DFT results

1. niobium diarsenide (20-1) on calcium cyanamide (01-12), coincidence cell 2: r²SCAN+rVV10 with HSE06 band edges (remark: this method failed a lab check: a barrier's change between two metals on one substrate) Schottky barrier to the conduction band 3.10 eV, Schottky barrier to the valence band 1.76 eV
2. zirconium dihydride (101) on CuPN2(100): r²SCAN+rVV10 with HSE06 band edges (remark: this method failed a lab check: a barrier's change between two metals on one substrate) Schottky barrier to the conduction band 2.06 eV, Schottky barrier to the valence band 1.22 eV
3. YZn(111) on SrCaSn(001): r²SCAN+rVV10 with HSE06 band edges (remark: this method failed a lab check: a barrier's change between two metals on one substrate) Schottky barrier to the conduction band 0.403 eV, Schottky barrier to the valence band 0.216 eV
4. platinum(001)/wurtzite-type zinc oxide (10−10) interface: r²SCAN+rVV10 with HSE06 band edges Schottky barrier to the conduction band 0.702 eV; vs experiment: Pt on ZnO: Schottky barrier for electrons 0.75 eV (high vacuum-cleaved surface)
5. Pm-3m HfRu(100) on I222 Ag2BaSnS4(001), fit 3: r²SCAN+rVV10 with HSE06 band edges (remark: this method failed a lab check: a barrier's change between two metals on one substrate) Schottky barrier to the conduction band 0.918 eV, Schottky barrier to the valence band 0.402 eV
6. hexagonal yttrium disilicide (10-10) on silver indium sulfide (110), coincidence cell 4: r²SCAN+rVV10 with HSE06 band edges (remark: this method failed a lab check: a barrier's change between two metals on one substrate) Schottky barrier to the conduction band -0.0798 eV, Schottky barrier to the valence band 1.53 eV
7. P-3m1 PtTe2(0001) on Pn-3m Ag2O(100): r²SCAN+rVV10 with HSE06 band edges (remark: this method failed a lab check: a barrier's change between two metals on one substrate) Schottky barrier to the conduction band 0.322 eV, Schottky barrier to the valence band 0.708 eV
8. gold(001)/bixbyite-type scandium oxide (110) interface: r²SCAN+rVV10 with HSE06 band edges Schottky barrier to the conduction band 3.09 eV
9. indium(101)/orthorhombic perovskite-type strontium stannate (001) interface: r²SCAN+rVV10 with HSE06 band edges Schottky barrier to the conduction band 0.359 eV
10. Bi on BeTe(001): r²SCAN with HSE06 band edges (remark: this method failed a lab check: a barrier's change between two contacts on one III–V crystal; this method failed a lab check: a barrier's change between two nitrides or other such compounds on Si or Ge) Schottky barrier to the conduction band 2.01 eV, Schottky barrier to the valence band 0.401 eV
11. P4/mmm TiAl(101) on C2/c SnNb2O6(100): r²SCAN+rVV10 with HSE06 band edges (remark: this method failed a lab check: a barrier's change between two metals on one substrate) Schottky barrier to the conduction band 0.407 eV, Schottky barrier to the valence band 2.07 eV
12. Nb3Pt(100) on thallium(III) fluoride (101): r²SCAN+rVV10 with HSE06 band edges (remark: this method failed a lab check: a barrier's change between two metals on one substrate) Schottky barrier to the conduction band -0.980 eV, Schottky barrier to the valence band 4.22 eV
13. zirconium nitride/aluminum phosphide (001): r²SCAN with HSE06 band edges (remark: this method failed a lab check: a barrier's change between two contacts on one III–V crystal; this method failed a lab check: a barrier's change between two nitrides or other such compounds on Si or Ge) Schottky barrier to the conduction band 0.753 eV, Schottky barrier to the valence band 1.50 eV
14. HfW2(100) on AlGa3N4(010) [wurtzite (11-20)]: r²SCAN+rVV10 with HSE06 band edges (remark: this method failed a lab check: a barrier's change between two metals on one substrate) Schottky barrier to the conduction band 1.46 eV, Schottky barrier to the valence band 2.27 eV
15. YGe3(010) on Te2SO7(010): r²SCAN+rVV10 with HSE06 band edges (remark: this method failed a lab check: a barrier's change between two metals on one substrate) Schottky barrier to the conduction band 4.10 eV, Schottky barrier to the valence band 0.727 eV
16. copper(111) on magnesium antimonide (10-11), coincidence cell 2: r²SCAN+rVV10 with HSE06 band edges (remark: this method failed a lab check: a barrier's change between two metals on one substrate) Schottky barrier to the conduction band 0.0355 eV, Schottky barrier to the valence band 0.482 eV
17. 1L MoSi2N4 in contact with aluminum(110): r²SCAN+rVV10 with HSE06 band edges (remark: this method failed a lab check: a barrier's change between two contacts, against spectra) Schottky barrier to the conduction band 0.235 eV, Schottky barrier to the valence band 2.14 eV
18. dimolybdenum nitride (001) on barium orthovanadate (0001): r²SCAN+rVV10 with HSE06 band edges (remark: this method failed a lab check: a barrier's change between two metals on one substrate) Schottky barrier to the conduction band 0.448 eV, Schottky barrier to the valence band 4.89 eV
19. Ta4AlC3(0001) on barium selenide (100): r²SCAN+rVV10 with HSE06 band edges (remark: this method failed a lab check: a barrier's change between two metals on one substrate) Schottky barrier to the conduction band 0.0104 eV, Schottky barrier to the valence band 2.66 eV
20. 1L zirconium disulfide in contact with vanadium(100): r²SCAN+rVV10 with HSE06 band edges (remark: the sheet didn't stay whole; this method failed a lab check: a barrier's change between two contacts, against spectra) Schottky barrier to the conduction band 0.815 eV, Schottky barrier to the valence band 1.17 eV
21. YGa2(11-20) on Na2PtO2(001): r²SCAN+rVV10 with HSE06 band edges (remark: this method failed a lab check: a barrier's change between two metals on one substrate) Schottky barrier to the conduction band 2.09 eV, Schottky barrier to the valence band 1.10 eV
22. P213 CoSi(110) on F-43m AlSb(110): r²SCAN+rVV10 with HSE06 band edges (remark: this method failed a lab check: a barrier's change between two metals on one substrate) Schottky barrier to the conduction band 0.898 eV, Schottky barrier to the valence band 0.656 eV
23. nickel monoaluminide (110) on Ca3AsN(100): r²SCAN+rVV10 with HSE06 band edges (remark: this method failed a lab check: a barrier's change between two metals on one substrate) Schottky barrier to the conduction band 1.27 eV, Schottky barrier to the valence band 0.357 eV
24. Pt2B(0001) on cesium azide (100): r²SCAN+rVV10 with HSE06 band edges (remark: this method failed a lab check: a barrier's change between two metals on one substrate) Schottky barrier to the conduction band 2.31 eV, Schottky barrier to the valence band 3.09 eV